YMn₄Ni (Cmcm) by DFT-PBE => volume 16 Å³ per atom